Simulation summary

SrCaAuAg [#216] / PBEsol / bulk modulus: 44 GPa
Li7NbO6 [#146], Nb_i⁰ defect, 28-atom cell, from the pure elements / PBEsol / formation energy: 3.28 eV
Rh2CoSe6, (100) film, about 9 Å thick (on the ordered crystal's own axes), with S for the outermost Se / HSE06 / calculated band gap: 0.00 eV
YTlSSe (11-20) [#186], 6.0 Å film / TM (remark: doubtful: it includes the strain energy of another functional's geometry) / surface energy: 0.77 J/m2
MgZr2Sn (100) [#139], 4.3 Å film / r²SCAN+D3(BJ)-ATM+SOC / work function: 3.77 eV
Y3PtZn2 [#164] / mBEEF / density of states within about 0.4 eV of the Fermi level: 0.557 states/eV per atom
Rb2Te5 [#12] / r²SCAN+rVV10 / volume: 38.7 Å³/atom
Ca3Mg4La [#123], La_Mg⁰ defect (next to 4 Ca and 4 La), 32-atom cell, from the pure elements / r2SCAN / formation energy: 0.35 eV
Ca2RhZn3 [#166], V_Zn⁰ defect, 24-atom cell, from the pure elements / r2SCAN / formation energy: 1.29 eV
Hf2TiSe6 [#162], 2D form, 2 layers / HSE06+D3 / cleavage energy: 0.27 J/m2
Zr3SnSe6Te2 [P1] / r²SCAN+D3(BJ) (remark: doubtful: it includes the strain energy of another functional's geometry) / formation energy: -1.12 eV/atom
YAu2Al4Si [#129], Si_Au⁰ defect (5-fold site), 32-atom cell / r2SCAN / mean outward shift of the defect site's first shell of neighbours: 0.023 Å / largest shift of a host atom: 0.077 Å
K2TlVSe4 (001) [#121], 7.6 Å film / HSE06 / calculated smallest direct gap: 2.382 eV
LaSc3O6 [R3] / HSE06 / lattice constant a: 5.530 Å / lattice constant c: 14.35 Å
CdHg4SeTe4 (010) [#44], 4.6 Å film / PET-OMAD-S+D3(BJ) (machine-learned potential) / surface energy: 0.36 J/m2
Cs4H3Br [Pmmm] / HSE12 / calculated widest gap near the Fermi level: 3.836 eV / calculated gap between filled and empty levels: 3.836 eV
Hf4VN4 (100) [#87], 3.4 Å film / r2SCAN / net magnetic moment: 0.33 μB/atom
Hf2ZrTiAsS7 [P1], close pair / TM (remark: doubtful: it includes the strain energy of another functional's geometry) / interaction energy of the pair (negative for attraction): -1.269 eV
TiRh4Zn2Al [#123], V_Ti⁰ defect, 32-atom cell, from the pure elements / PET-OMat-S (machine-learned potential) / formation energy: 3.94 eV
AuCuSn3 (010) [#2], 13.8 Å film / HSEsol / calculated band gap: 0.00 eV
MgBeSe2 (110) [#122], 4.0 Å film / r2SCAN / ionization energy: 6.54 eV
YRh2Ga2 [#129] / HSE06 / calculated band gap: 0.00 eV
SrAuBi2, (100) film, about 7 Å thick (on the ordered crystal's own axes), with Eu for the outermost Sr / PBEsol (remark: doubtful) / density of states within about 0.2 eV of the Fermi level: 0.787 states/eV per atom
Ni3AuSb8 (0001) [#148], 7.3 Å film / HSE06 / density of states within about 0.2 eV of the Fermi level: 0.669 states/eV per atom